{"compound": "HfZn", "space_group": "No. 129", "method": "r2SCAN", "ρ [g/cm3]": 11.23, "mean nearest-neighbour (NN) spacing [Å]": 2.773, "a [Å]": 3.091, "unit cell dimension c [Å]": 7.545, "⟨dNN⟩ (Zn site, 14-fold coordination) [Å]": 3.007}
{"compound": "Rb4Pt2S2TeSe", "space_group": "No. 8", "method": "PBEsol", "ρ [g/cm3]": 5.834, "mean nearest-neighbour (NN) spacing [Å]": 2.799, "a [Å]": 8.392, "unit-cell edge length b [Å]": 10.15, "unit cell dimension c [Å]": 7.509, "interaxial angle β in the conventional cell [deg]": 116.8}
{"compound": "sodium zinc arsenate", "space_group": "No. 82", "method": "HSE06", "ρ [g/cm3]": 3.536, "mean nearest-neighbour (NN) spacing [Å]": 1.826, "a [Å]": 5.246, "unit cell dimension c [Å]": 7.755, "⟨dNN⟩ (Zn site, 4-fold coordination) [Å]": 1.972}
{"compound": "Ba2Ag", "space_group": "No. 140", "method": "r2SCAN", "ρ [g/cm3]": 4.826, "mean nearest-neighbour (NN) spacing [Å]": 3.561, "a [Å]": 8.204, "unit cell dimension c [Å]": 7.822, "⟨dNN⟩ (Ba site, 4-fold coordination) [Å]": 3.561}
{"compound": "La2Ni3Ge", "space_group": "No. 166", "method": "r2SCAN", "ρ [g/cm3]": 8.357, "mean nearest-neighbour (NN) spacing [Å]": 2.725, "a [Å]": 5.431, "unit cell dimension c [Å]": 12.29, "⟨dNN⟩ (Ni site, 12-fold coordination) [Å]": 2.875}
{"compound": "InAl2BAs4", "space_group": "No. 156", "method": "r2SCAN", "ρ [g/cm3]": 4.527, "mean nearest-neighbour (NN) spacing [Å]": 2.346, "a [Å]": 3.931, "unit cell dimension c [Å]": 13.14, "As-site bond distance averaged over the first neighbor shell [Å]": 2.405}
{"compound": "Rb2AsCl5", "space_group": "I4mm", "method": "r2SCAN", "ρ [g/cm3]": 2.801, "mean nearest-neighbour (NN) spacing [Å]": 2.665, "a [Å]": 7.505, "unit cell dimension c [Å]": 8.907, "⟨dNN⟩ (Rb site, 10-fold coordination) [Å]": 3.524}
{"compound": "BeMg3S2Se2", "space_group": "R3m", "method": "r2SCAN", "ρ [g/cm3]": 2.842, "mean nearest-neighbour (NN) spacing [Å]": 2.361, "a [Å]": 3.961, "unit cell dimension c [Å]": 39.22, "⟨dNN⟩ (Mg site, 4-fold coordination) [Å]": 2.477}
{"compound": "AuIn2", "space_group": "No. 140", "method": "r2SCAN", "ρ [g/cm3]": 10.62, "mean nearest-neighbour (NN) spacing [Å]": 2.930, "a [Å]": 6.792, "unit cell dimension c [Å]": 5.782, "⟨dNN⟩ (Au site, 10-fold coordination) [Å]": 2.938, "expt.": "AuIn2 (Fm-3m): density = 10.3 g/cm³"}
{"compound": "Mg2CdP2", "space_group": "No. 156", "method": "r2SCAN", "ρ [g/cm3]": 3.720, "mean nearest-neighbour (NN) spacing [Å]": 2.616, "a [Å]": 4.157, "unit cell dimension c [Å]": 6.653, "⟨dNN⟩ (Cd site, 7-fold coordination) [Å]": 2.788}
{"compound": "MgZn5S2Se2Te2", "space_group": "No. 1", "method": "r2SCAN", "ρ [g/cm3]": 4.774, "mean nearest-neighbour (NN) spacing [Å]": 2.422, "a [Å]": 7.039, "unit-cell edge length b [Å]": 7.039, "unit cell dimension c [Å]": 7.092, "mean bond length at the Zn site for 4-fold coordination [Å]": 2.485}
{"compound": "YLu3Zn2In2", "space_group": "No. 115", "method": "PBEsol", "ρ [g/cm3]": 8.957, "mean nearest-neighbour (NN) spacing [Å]": 3.070, "a [Å]": 5.035, "unit cell dimension c [Å]": 7.123, "mean bond length at the Y site for 8-fold coordination [Å]": 3.107, "mean bond length at the Lu site for 8-fold coordination [Å]": 3.076}